| Crystal | Space group | Case | Functional | Remark | Result |
|---|---|---|---|---|---|
| atomic F adsorbed on Ru/Si-terminated CsCl-type RuSi(110) precovered with 12.3 F per nm² | - | surface cell area 0.97 nm² | optB88-vdW//rev-vdW-DF2 | the same calculation in rev-vdW-DF2 missed its lab check on clean surfaces; the surface itself rearranges; the layer rearranges into a lower form than its reference; the layer has a lower arrangement that the search missed; may include a further rebuilding of the surface | chemisorption or physisorption energy (negative if bound) -4.27 eV |
| a-C:H with 36 at.% H (modeled as C₉₆H₅₄) | - | reaction C=C + HCl → C(Cl)-CH of one molecule with one C=C bond, at one 1.34 Å bond picked for a low transition state, with the attacked C bonded to 3 C, and the double bond's other C to 1 H and 2 C at angles of 110° and 126° to the bond | rev-vdW-DF2 on r2SCAN+rVV10 geometries | the same calculation in r2SCAN+rVV10 missed its lab check on reaction energies; the glass is a bond-switching model | reaction energy ΔE referenced to the isolated molecule and the bare glass, negative if favorable -0.57 eV |
| ordered Ga₀.₈₇₅Al₀.₁₂₅As | F4̄3m, #216 | Ag_{Al}, atomically ordered alloy | DD-RSH-CAM | this charge state isn't settled | minimum Ag–As interatomic distance in charge state -2 2.50 Å; Ag dopant offset from the lattice site at q = -2 0.02 Å |
| C-type scandium oxide | - | vacancy-assisted diffusion of substitutional aluminum on scandium sites, path: the lowest for long-range travel, charge -3 | DFT-PBEsol | the pair may not be bound; not checked against measurements | diffusion energy barrier 2.03 eV |